First-principles data

Crystal & System & Theory & Remark & Segregation energy from a substitutional site in bulk W (negative if bound) (most stable site) [eV] \\
\hline
Ru solute atom at the Σ9 (114) symmetric tilt grain boundary about the [1-10] axis in body-centred cubic W & solute coverage of one atom per 0.85 nm² & GGA-PBEsol & the same calculation in r2SCAN missed its lab check & -1.42 \\